Simulation summary

formula	space group	case	method	binding energy of one added F atom [eV]	volume that one added F atom takes up [Å³]	change of the cell's net moment with one F atom added [μB]
WC-type vanadium mononitride	#187	F interstitial	r²SCAN	-1.67	10.7	0.00